First-principles data

formula & space group & theory & resistivity at 300 K of a square wire 8 nm wide [μΩ cm] \\
\hline
ThYN2 & P4/mmm & PBEsol & 26.2 \\
ZrHf3N & Cm & PBEsol & 104.5 \\